First-principles data

According to rev-vdW-DF2, the reaction AlH3(N(CH3)3)* → AlH2(N(CH3)3)* + H* on Al-terminated θ-CuAl2(001) precovered with 1.1 hfac per nm² (1.83 nm² cell, hfac: hexafluoroacetylacetonate) has a Al-H distance in the transition state (breaking bond) of 2.62 Å, a magnitude of the transition state's imaginary frequency (rigid slab) of 400 cm-1, a net Bader charge on the adsorbate in the transition state of -0.79 e and a zero-point correction to the forward barrier of -0.05 eV.